First-principles data

When one Ar atom in amorphous WO₃ network (bottleneck geometry for a single cell: centre to nearest atom of the empty glass 3.4 Å, shortest guest–glass separation Ar···O 3.40 Å) is calculated with r2SCAN+rVV10 (remark: not checked against measurements; a learned potential made the glass; its cells are open ones, with large voids; one of the path's saddles is unconfirmed, so the barrier may be too low; counted from a lower form of the glass), the barrier to diffusion (highest point of the easiest path through the glass, relative to the lowest site) is 0.15 eV.